Simulation summary

ordered Hf0.5Zr0.5Se2(11-20) (R-3m), 5.0 Å film by DFT-PBE (remark: doubtful) => DOS near EF (about ±0.2 eV) 0.174 states/eV per atom